Calculated properties

crystal & symmetry & functional & mean distance from Ta to its 3 nearest neighbours [Å] & mean distance from Nb to its 3 nearest neighbours [Å] \\
\hline
TaNbGaB & Cm & r2SCAN meta-GGA & 2.224 & 2.228 \\